Computed values

Ti2PbSi3 (#59); DFT (r2SCAN); magnetization M: 0.00 μ_B/atom
Ba3CaO4 (R-3c); DFT (r2SCAN); magnetization M: 0.00 μ_B/atom
La7Ni3 (#186); DFT (r2SCAN); magnetization M: 0.00 μ_B/atom
pyrochlore Tb2Ti2O7; DFT (r2SCAN) (remark: 4f moments left out); magnetization M: 0.00 μ_B/atom